formula, symmetry, theory, volume per atom [Å3/atom]
MgLa₂SiO₆, I4/m, HSE06 hybrid DFT, 11.0
Ni3Si, P63/mmc, HSE06 hybrid DFT, 10.4
CuHg₂InTe₄, Cm, DFT-LDA, 31.0
In₃Ga₄SbAs₆, Cm, HSEsol, 25.2
Mg₂Y₂LuIn, P-3m1, OFR2, 25.6
BaYNO, P4/mmm, MACE-MPA-0 (machine-learned potential), 18.4
AuSbAs, P3m1, DFT-LDA, 21.1
FeSi-type ruthenium monosilicide, P2₁3, CHGNet 0.3.0 (machine-learned potential), 13.1